Computed values

crystal & symmetry & method & result \\
\hline
MoRu2Al & Fm-3m & PET-OMat-S (machine-learned potential) & arithmetic mean of the Voigt and Reuss shear moduli 72.72 GPa; aggregate Young's modulus Y (VRH) 197.9 GPa; elastic stiffness coefficient c$_{11}$ 298.2 GPa; elastic stiffness coefficient c$_{12}$ 206.8 GPa; elastic stiffness coefficient c$_{44}$ 99.29 GPa \\
SrSc$_2$HfGe$_2$ & I4mm & SevenNet-l3i5 (machine-learned potential) & arithmetic mean of the Voigt and Reuss shear moduli 25.15 GPa; aggregate Young's modulus Y (VRH) 66.55 GPa; elastic stiffness coefficient c$_{11}$ 88.58 GPa; elastic stiffness coefficient c$_{12}$ 61.75 GPa; elastic stiffness coefficient c$_{13}$ 41.41 GPa; elastic stiffness coefficient c$_{33}$ 98.74 GPa \\
CdHgSTe & R3m & MACE-MPA-0 (machine-learned potential) & arithmetic mean of the Voigt and Reuss shear moduli 13.13 GPa; aggregate Young's modulus Y (VRH) 35.28 GPa; elastic stiffness coefficient c$_{11}$ 61.11 GPa; elastic stiffness coefficient c$_{12}$ 29.26 GPa; elastic stiffness coefficient c$_{13}$ 24.21 GPa; elastic stiffness coefficient c$_{33}$ 60.66 GPa \\
orthorhombic NbWTi2O8 & Immm & SevenNet-l3i5 (machine-learned potential) & arithmetic mean of the Voigt and Reuss shear moduli 71.65 GPa; aggregate Young's modulus Y (VRH) 191.7 GPa; polycrystalline Poisson's ratio ν (Hill average) 0.338; longitudinal sound velocity v$_l$ (polycrystalline) 7.003 km s⁻¹; transverse acoustic velocity v$_T$ in polycrystalline form 3.465 km s⁻¹; θ$_D$ from elastic constants 511.5 K \\
ordered Mg$_{0.75}$Cd$_{0.25}$O & Pm-3m & GGA-PBE & arithmetic mean of the Voigt and Reuss shear moduli 84.00 GPa; aggregate Young's modulus Y (VRH) 210.8 GPa; CdO–MgO mixing energy (Fm-3m endmembers as reference) 133.5 meV per atom; polycrystalline Poisson's ratio ν (Hill average) 0.255; longitudinal sound velocity v$_l$ (polycrystalline) 7.352 km s⁻¹; transverse acoustic velocity v$_T$ in polycrystalline form 4.216 km s⁻¹ \\
Ga3Al2As4Sb & R3m & PET-OMAD-S (machine-learned potential) & arithmetic mean of the Voigt and Reuss shear moduli 34.29 GPa; aggregate Young's modulus Y (VRH) 86.30 GPa; elastic stiffness coefficient c$_{11}$ 110.8 GPa; elastic stiffness coefficient c$_{12}$ 36.15 GPa; elastic stiffness coefficient c$_{13}$ 29.81 GPa; elastic stiffness coefficient c$_{33}$ 123.1 GPa \\
AlVC$_2$ & P6$_3$mc & PET-OMat-S (machine-learned potential) & arithmetic mean of the Voigt and Reuss shear moduli 60.90 GPa; aggregate Young's modulus Y (VRH) 161.7 GPa; elastic stiffness coefficient c$_{11}$ 274.0 GPa; elastic stiffness coefficient c$_{12}$ 159.9 GPa; elastic stiffness coefficient c$_{13}$ 108.7 GPa; elastic stiffness coefficient c$_{33}$ 173.5 GPa \\
HfNbCrN3 & P3m1 & GGA-PBE & arithmetic mean of the Voigt and Reuss shear moduli 97.67 GPa; aggregate Young's modulus Y (VRH) 256.4 GPa; elastic stiffness coefficient c$_{11}$ 472.4 GPa; elastic stiffness coefficient c$_{12}$ 199.5 GPa; elastic stiffness coefficient c$_{13}$ 123.5 GPa \\